{"compound": "bismuth fluoride (BiF₃)", "space_group": "Cmcm, #63", "system": "(110)-oriented surface, 13.7 Å film", "method": "DFT-LDA", "IP [eV]": 7.77}
{"compound": "MgZnO₂(100)", "space_group": "P4/nmm, #129", "system": "6.0 Å film", "method": "DFT-LDA", "IP [eV]": 5.14}
{"compound": "ZrSnS₃Se", "space_group": "Pmn2₁, #31", "system": "2D slab, 2 layers", "method": "HSE06+D3", "remark": "doubtful", "IP [eV]": 6.90}
{"compound": "Sn2S3", "system": "neutral Sn vacancy (6-fold site) in a sheet, 30-atom cell", "method": "HSE", "remark": "doubtful", "IP [eV]": 6.33}